First-principles data

NaH2As3O9 (P-1), neutral As vacancy (site 1 of 3), 30-atom cell by DFT (PBEsol) -> average outward relaxation of the first-neighbor shell around the defect -0.428 angstrom, largest displacement of a host atom 1.599 angstrom
TiAgAl₂ (P4/mmm, no. 123), neutral vacancy on the silver sublattice, 32 atoms/cell by DFT (r2SCAN) -> average outward relaxation of the first-neighbor shell around the defect -0.049 angstrom, largest displacement of a host atom 0.052 angstrom
BiSbTe3 (R3m), neutral Te vacancy (next to 3 Bi and 3 Sb), 35-atom cell by PBE+D3(BJ) -> average outward relaxation of the first-neighbor shell around the defect -0.145 angstrom, largest displacement of a host atom 0.231 angstrom
In₄Al₂PSb₅ (P3m1, no. 156), neutral vacancy on the aluminum sublattice (next to 3 P and 1 Sb), 36 atoms/cell by DFT (PBEsol) -> average outward relaxation of the first-neighbor shell around the defect -0.379 angstrom, largest displacement of a host atom 1.910 angstrom
Al₂SbBi (P-4m2, no. 115), neutral vacancy on the bismuth sublattice, 32 atoms/cell by DFT (LDA) -> average outward relaxation of the first-neighbor shell around the defect -0.587 angstrom, largest displacement of a host atom 0.786 angstrom
Cs4Au6S5 (P31m), neutral S vacancy (3-fold site), 30-atom cell by DFT (PBEsol) -> average outward relaxation of the first-neighbor shell around the defect -0.278 angstrom, largest displacement of a host atom 0.495 angstrom
YLuO3 (R32), neutral Y vacancy, 30-atom cell by DFT (PBE) -> average outward relaxation of the first-neighbor shell around the defect 0.307 angstrom, largest displacement of a host atom 0.473 angstrom
PtNiSi2 (Pmc21), neutral Si-on-Ni antisite, 32-atom cell by DFT (PBEsol) -> average outward relaxation of the first-neighbor shell around the defect 0.053 angstrom, largest displacement of a host atom 0.153 angstrom